First-principles data

| crystal | symmetry | functional | total magnetic moment per atom [μ_B/atom] |
|---|---|---|---|
| C2Ge2Ti3V | No. 156 | r²SCAN | 0.06 |
| La5In2 | Ibam | r²SCAN | 0.00 |
| Y4UP5 | Immm | r²SCAN | 0.00 |
| intermetallic Ce2ReAl3 | No. 194 | r²SCAN | 0.00 |
| Hf2VPtN | P4/mmm | r²SCAN | 0.00 |
| intermetallic LaMn2Ni3 | No. 191 | r²SCAN | 1.42 |
| Gd3Ru2Ge3 (gadolinium ruthenium germanide) | No. 63 | r²SCAN | 0.00 |
| FrCuAlF6 (francium copper aluminum fluoride) | No. 74 | r²SCAN | 0.00 |
| Ba4CoNbO8 | Cmmm | r2SCAN+U | 0.00 |
| Cs2YbCuCl6 (cesium ytterbium copper chloride) | No. 225 | r2SCAN+rVV10 | 0.10 |
| MnV2Te6 (manganese vanadium telluride) | No. 12 | r2SCAN+rVV10 | 0.00 |
| LaCoTcO6 (lanthanum cobalt technetium oxide) | No. 149 | r2SCAN+U | 0.00 |
| Ca6PdSb2 | P-62m | r2SCAN+rVV10 | 0.08 |
| Ba2Cr2F2OSe2 | No. 139 | r²SCAN | 0.00 |
| ClGdO4Sb2 | No. 123 | r²SCAN | 0.00 |
| Hf2TiPtN | P4/mmm | r²SCAN | 0.00 |
| CuTa2O6 (copper(II) tantalate) | No. 2 | r2SCAN+U | 0.00 |
| intermetallic Y6RhSn2 | No. 189 | r²SCAN | 0.27 |
| intermetallic Ti3NiPt2 | No. 65 | r²SCAN | 0.00 |
| Eu4Os6O19 | I23 | r²SCAN | 0.00 |
| URh6Si4 (uranium rhodium silicide) | No. 187 | r²SCAN | 0.19 |
| NaCa3PtO6 (sodium calcium platinum oxide) | No. 167 | r²SCAN | 0.09 |
| intermetallic Ti3Co2Ni | No. 123 | r²SCAN | 0.00 |
| WFeB2 (tungsten iron boride) | No. 38 | r²SCAN | 0.56 |
| intermetallic La2Y3Pd2 | No. 12 | r²SCAN | 0.07 |
| TiVS4 (titanium vanadium sulfide) | No. 12 | r2SCAN+rVV10 | 0.17 |
| intermetallic Ta2CoAl3 | No. 194 | r²SCAN | 0.00 |
| K2AgNpCl8 (potassium silver neptunium chloride) | No. 10 | r2SCAN+U | 0.17 |
| La2MnPt3Si4 (lanthanum manganese platinum silicide) | No. 115 | r²SCAN | 0.00 |
| Fe4RuIr5 | P4/mmm | r²SCAN | 0.00 |
| RbNiRhF6 (rubidium nickel rhodium fluoride) | No. 149 | r2SCAN+U | 0.22 |
| BiCu2O3 (bismuth copper oxide) | No. 14 | r²SCAN | 0.17 |